DFT results

Task: estimate the BEEF-vdW result for famatinite-type Cu3SbSe4 (ε_biax = -1.5% in the (110) plane).
Answer: D(E) averaged from about 0.2 eV below to about 0.2 eV above E_F 0.289 states/eV per atom

Task: estimate the r2SCAN+D3(BJ) result for rhombohedral NbS2 (space group R-3m) (ε_biax = +1.2% in the (0001) plane).
Answer: D(E) averaged from about 0.2 eV below to about 0.2 eV above E_F 0.650 states/eV per atom, Fermi velocity averaged over the Fermi surface 4.262 10⁵ m/s, energy relative to the unstrained structure 3.464 meV atom⁻¹ and mean in-plane normal stress in the tension-positive convention 2.227 GPa

Task: estimate the PBEsol+SOC result for trigonal Ca2PdAu3In2 (space group P3m1) (under 4 GPa pressure).
Answer: D(E) averaged from about 0.2 eV below to about 0.2 eV above E_F 0.470 states/eV per atom

Q: What does PBEsol give for hexagonal Ni3In2Bi (space group P6/mmm) (ε_biax = +1.5% in the (0001) plane)?
A: The D(E) averaged from about 0.2 eV below to about 0.2 eV above E_F is 0.712 states/eV per atom, the energy relative to the unstrained structure is 5.119 meV atom⁻¹ and the mean in-plane normal stress in the tension-positive convention is 3.196 GPa.

Q: What does PBEsol give for FeIrMnGa (space group F-43m)?
A: The D(E) averaged from about 0.2 eV below to about 0.2 eV above E_F is 0.817 states/eV per atom, the Fermi velocity averaged over the Fermi surface is 2.871 10⁵ m/s, the spin polarization near the Fermi level is -23.94 %, the G_VRH is 70.52 GPa, the Hill Young's modulus E_H is 189.0 GPa and the second-order elastic constant C11 is 230.2 GPa.

Q: What does vdW-DF3-opt2 give for Ta3NbRu4 (space group I4/mmm)?
A: The D(E) averaged from about 0.2 eV below to about 0.2 eV above E_F is 0.839 states/eV per atom.

Task: estimate the PBEsol+SOC result for cubic ZnNi3S4 (space group P-43m).
Answer: D(E) averaged from about 0.2 eV below to about 0.2 eV above E_F 0.859 states/eV per atom

Task: estimate the rSCAN result for Mg2TaO3 (space group P-3m1).
Answer: D(E) averaged from about 0.2 eV below to about 0.2 eV above E_F 0.140 states/eV per atom

Q: What does WC give for tetragonal Pb3CdSe4 (space group P4/mmm) (uniaxially strained by -4.5% along [110])?
A: The D(E) averaged from about 0.2 eV below to about 0.2 eV above E_F is 0.047 states/eV per atom.

Q: What does PBEsol give for tetragonal Hf5MoNi4 (space group P4/mmm) (in the unit cell of Hf5MoRu4)?
A: The D(E) averaged from about 0.2 eV below to about 0.2 eV above E_F is 0.972 states/eV per atom, the G_VRH is 43.71 GPa, the Hill Young's modulus E_H is 118.2 GPa, the second-order elastic constant C11 is 198.3 GPa, the second-order elastic constant C12 is 110.2 GPa and the second-order elastic constant C13 is 100.2 GPa.

Q: What does r²SCAN give for tetragonal SnC (space group P-4m2)?
A: The D(E) averaged from about 0.2 eV below to about 0.2 eV above E_F is 0.342 states/eV per atom.

Q: What does rVV10 give for FePdSb (space group P4/nmm)?
A: The D(E) averaged from about 0.2 eV below to about 0.2 eV above E_F is 0.834 states/eV per atom, the spin polarization near the Fermi level is -34.60 %, the G_VRH is 24.81 GPa, the Hill Young's modulus E_H is 68.85 GPa, the second-order elastic constant C11 is 134.1 GPa and the second-order elastic constant C12 is 105.1 GPa.

Task: estimate the PBEsol result for orthorhombic IrB (space group Cmcm) (+3% equibiaxial strain in (010), other strain components zero).
Answer: D(E) averaged from about 0.2 eV below to about 0.2 eV above E_F 0.115 states/eV per atom, energy relative to the unstrained structure 38.03 meV atom⁻¹ and mean in-plane normal stress in the tension-positive convention 17.30 GPa

Q: What does r2SCAN+rVV10 give for Ge3C2 (space group I-4m2) (at 2 GPa)?
A: The D(E) averaged from about 0.2 eV below to about 0.2 eV above E_F is 0.280 states/eV per atom.

Q: What does LDA give for cubic AgMnF3 (space group Pm-3m) (in the unit cell of AgZnF3)?
A: The D(E) averaged from about 0.2 eV below to about 0.2 eV above E_F is 0.206 states/eV per atom, the spin polarization near the Fermi level is 68.05 % and the largest on-site spin moment is 3.850 μ_B.

Q: What does LDA give for monoclinic Y2TiMoCSi2 (space group Cm)?
A: The D(E) averaged from about 0.2 eV below to about 0.2 eV above E_F is 0.683 states/eV per atom.

Task: estimate the PBEsol result for B20 CrGe.
Answer: D(E) averaged from about 0.2 eV below to about 0.2 eV above E_F 0.977 states/eV per atom, spin polarization near the Fermi level 28.12 % and largest on-site spin moment 0.741 μ_B

Task: estimate the LDA result for fluorite-type PbO2.
Answer: D(E) averaged from about 0.2 eV below to about 0.2 eV above E_F 0.277 states/eV per atom and Fermi velocity averaged over the Fermi surface 2.177 10⁵ m/s

Task: estimate the LDA result for tetragonal W3Pd2 (space group I4/mmm) (ε_biax = +2% in the (110) plane).
Answer: D(E) averaged from about 0.2 eV below to about 0.2 eV above E_F 0.783 states/eV per atom

Task: estimate the HSE06 result for PdNiCuIn (space group Pmmm).
Answer: D(E) averaged from about 0.2 eV below to about 0.2 eV above E_F 0.236 states/eV per atom, Fermi velocity averaged over the Fermi surface 6.103 10⁵ m/s, G_VRH 58.60 GPa, Hill Young's modulus E_H 154.7 GPa, VRH Poisson's ratio 0.320 and longitudinal sound velocity v_l (polycrystalline) 4.709 km/s

Task: estimate the LDA result for tetragonal Pt2CoAl3 (space group P4/mmm).
Answer: D(E) averaged from about 0.2 eV below to about 0.2 eV above E_F 0.560 states/eV per atom

Q: What does HSE06 give for hexagonal TaNi7 (space group P-6m2) (remark: doubtful: the average over energy may be far from the value at the Fermi level itself, and can even change the other way)?
A: The D(E) averaged from about 0.2 eV below to about 0.2 eV above E_F is 0.435 states/eV per atom.

Q: What does MS0 give for rhombohedral Cu3In2Sn3 (space group R-3m)?
A: The D(E) averaged from about 0.2 eV below to about 0.2 eV above E_F is 0.330 states/eV per atom.

Q: What does vdW-DF-C09 give for tetragonal CdHgZnTe3 (space group I4mm) (under 1 GPa pressure)?
A: The D(E) averaged from about 0.2 eV below to about 0.2 eV above E_F is 0.457 states/eV per atom.